{"compound": "InAl₃As₄", "space_group": "P-43m", "system": "interstitial O, chemically ordered alloy", "method": "HSE06", "remark": "a lower state may be missing; this method missed its lab check", "highest thermodynamically stable charge state [e]": 0.00, "lowest value of q among the stable charge states [e]": -2}
{"compound": "α-Sb₂Te₃", "system": "Ba-for-Sb substitution", "method": "HSE06", "remark": "this method missed its lab check", "highest thermodynamically stable charge state [e]": 0.00, "lowest value of q among the stable charge states [e]": -1}
{"compound": "rhombohedral BaTiO₃", "space_group": "R3m", "system": "Ag-for-Ba substitution", "method": "HSE06", "highest thermodynamically stable charge state [e]": 1, "lowest value of q among the stable charge states [e]": -1}
{"compound": "rutile MgF2", "space_group": "P42/mnm", "system": "interstitial Fe", "method": "r2SCAN with HSE06 band edges", "remark": "a lower state may be missing; a further charge may be stable", "highest thermodynamically stable charge state [e]": 3}
{"compound": "ferroelectric SrBi₂Ta₂O₉", "system": "interstitial Ar", "method": "r2SCAN with HSE06 band edges", "remark": "the carriers may be the host's own; a lower state may be missing; the guest may have taken a host atom's site; a further charge may be stable", "highest thermodynamically stable charge state [e]": 2}
{"compound": "Al₈SbAs₇", "space_group": "F-43m", "system": "I-for-Sb substitution, chemically ordered alloy", "method": "r2SCAN with HSE06 band edges", "remark": "a further charge may be stable", "highest thermodynamically stable charge state [e]": 2, "lowest value of q among the stable charge states [e]": 0.00}
{"compound": "α-MoO3", "space_group": "Pnma", "system": "Br on O's site, on the 4c site with 1 Mo neighbours at a mean 1.67 Å", "method": "r2SCAN+rVV10 with HSE06 band edges", "remark": "a lower state may be missing; a further charge may be stable; this method missed its lab check", "highest thermodynamically stable charge state [e]": 1, "lowest value of q among the stable charge states [e]": 0.00}
{"compound": "MgAl2O4 spinel", "space_group": "Fd-3m", "system": "K on Al's site", "method": "HSE06", "remark": "a charge may not be stable", "highest thermodynamically stable charge state [e]": 2}
{"compound": "Bi₃SbTe₆", "space_group": "R-3m", "system": "interstitial B, chemically ordered alloy", "method": "DD-RSH-CAM", "remark": "a lower state may be missing; a charge may not be stable; a further charge may be stable; this method missed its lab check", "highest thermodynamically stable charge state [e]": 3}
{"compound": "cubic ZnS", "system": "vanadium-for-Zn substitution", "method": "HSE06", "remark": "this method missed its lab check", "highest thermodynamically stable charge state [e]": 1, "lowest value of q among the stable charge states [e]": 0.00}
{"compound": "zinc-blende CdTe", "system": "C-for-Cd substitution", "method": "r2SCAN+rVV10 with HSE06 band edges", "remark": "a charge may not be stable", "highest thermodynamically stable charge state [e]": 2}
{"compound": "α-quartz GeO2", "space_group": "P3121", "system": "Au on Ge's site", "method": "DD-RSH-CAM", "remark": "a further charge may be stable; the carriers may be the host's own; a charge may not be stable", "highest thermodynamically stable charge state [e]": 4}
{"compound": "orthorhombic Sb₂Se₃", "system": "interstitial Si", "method": "DD-RSH-CAM", "remark": "a further charge may be stable; a lower state may be missing; this method missed its lab check", "highest thermodynamically stable charge state [e]": 4, "lowest value of q among the stable charge states [e]": 0.00}
{"compound": "Si₂CN₄", "space_group": "Aea2", "system": "interstitial Ni", "method": "r2SCAN with HSE06 band edges", "remark": "a lower state may be missing", "highest thermodynamically stable charge state [e]": 2}
{"compound": "GaAl₇N₈", "space_group": "Cm", "system": "Ca-for-Al substitution, alloy with ordered site occupancy, 2a crystallographic site with 4 adjacent nitrogen atoms, 1.90 Å away on average", "method": "HSE06", "remark": "a lower state may be missing; a further charge may be stable; not checked against measurements", "highest thermodynamically stable charge state [e]": 1, "lowest value of q among the stable charge states [e]": -1}
{"compound": "cristobalite-like GeSe₂", "space_group": "I-42d", "system": "Ca-for-Ge substitution", "method": "DD-RSH-CAM", "remark": "a further charge may be stable", "highest thermodynamically stable charge state [e]": 0.00, "lowest value of q among the stable charge states [e]": -2}
{"compound": "BiSbTe3", "space_group": "P2/m", "system": "Si on Te's site, an ordered alloy, on the 2n site with 1 Sb + 2 Bi neighbours at a mean 3.04 Å", "method": "DD-RSH-CAM", "remark": "a further charge may be stable; this method missed its lab check", "highest thermodynamically stable charge state [e]": 0.00, "lowest value of q among the stable charge states [e]": -2}
{"compound": "Dy₂O₃", "space_group": "Ia-3", "system": "Fe-for-Dy substitution, Wyckoff 8a site, 6-fold coordinated by O, mean neighbour distance 2.28 Å", "method": "HSE06", "remark": "a charge may not be stable; the carriers may be the host's own; this method missed its lab check", "highest thermodynamically stable charge state [e]": 3}
{"compound": "MgZnO₂", "space_group": "Pmc2₁", "system": "Cd-for-Mg substitution, chemically ordered alloy", "method": "DD-RSH-CAM", "remark": "a further charge may be stable", "highest thermodynamically stable charge state [e]": 1, "lowest value of q among the stable charge states [e]": 0.00}
{"compound": "ferroelectric LiNbO₃", "system": "Rh-for-Nb substitution", "method": "r2SCAN with HSE06 band edges", "remark": "a further charge may be stable", "highest thermodynamically stable charge state [e]": 2}
{"compound": "MgZn₇Se₈", "space_group": "F-43m", "system": "interstitial As, chemically ordered alloy", "method": "r2SCAN with HSE06 band edges", "remark": "a lower state may be missing; the guest may have taken a host atom's site; a further charge may be stable", "highest thermodynamically stable charge state [e]": 3}
{"compound": "HfZrO₄", "space_group": "P-1", "system": "In-for-Hf substitution, chemically ordered alloy", "method": "DD-RSH-CAM", "remark": "a further charge may be stable; this method missed its lab check", "highest thermodynamically stable charge state [e]": 1}
{"compound": "substitutional Al on the Se site in freestanding 1T-PtSe₂ monolayer", "method": "dielectric-dependent range-separated hybrid r2SCAN", "q_max (stable charge states) [e]": 1, "smallest stable q (signed) [e]": -1}
{"compound": "Al₂SbAs", "space_group": "P-4m2", "system": "B-for-Sb substitution, chemically ordered alloy", "method": "r2SCAN+rVV10 with HSE06 band edges", "remark": "a further charge may be stable", "highest thermodynamically stable charge state [e]": 0.00, "lowest value of q among the stable charge states [e]": -2}
{"compound": "zinc-blende ZnSe", "space_group": "F-43m", "system": "Ir-for-Zn substitution", "method": "DD-RSH-CAM", "highest thermodynamically stable charge state [e]": 2, "lowest value of q among the stable charge states [e]": -1}
{"compound": "AlSb", "space_group": "F-43m", "system": "interstitial Ag", "method": "HSE06", "remark": "a lower state may be missing; this method missed its lab check", "highest thermodynamically stable charge state [e]": 1}
{"compound": "galena (PbS)", "system": "Sn-for-S substitution", "method": "HSE06", "remark": "a further charge may be stable; this method missed its lab check", "highest thermodynamically stable charge state [e]": 4}
{"compound": "Ga3AlP4", "space_group": "P-43m", "system": "Zn on Ga's site, an ordered alloy", "method": "r2SCAN with HSE06 band edges", "remark": "this method missed its lab check", "highest thermodynamically stable charge state [e]": 0.00, "lowest value of q among the stable charge states [e]": -1}
{"compound": "InSb-I", "system": "Re-for-In substitution", "method": "HSE06", "remark": "a charge may not be stable; this method missed its lab check", "highest thermodynamically stable charge state [e]": 1, "lowest value of q among the stable charge states [e]": 0.00}
{"compound": "tetragonal PbTiO3", "space_group": "P4mm", "system": "Nb on Pb's site", "method": "r2SCAN with HSE06 band edges", "remark": "a further charge may be stable", "highest thermodynamically stable charge state [e]": 3}
{"compound": "zinc-blende BP", "space_group": "F-43m", "system": "Li on B's site", "method": "HSE06", "highest thermodynamically stable charge state [e]": 1, "lowest value of q among the stable charge states [e]": -2}
{"compound": "cubic GaSb", "system": "vanadium-for-Ga substitution", "method": "DD-RSH-CAM", "remark": "this method missed its lab check", "highest thermodynamically stable charge state [e]": 0.00, "lowest value of q among the stable charge states [e]": -1}